Simulation summary

Br3 Cl3 Cs2 Ge2 [P4mm], fixed Cs₂Sn₂Cl₃Br₃ cell | PBEsol | electron effective mass 0.24 m₀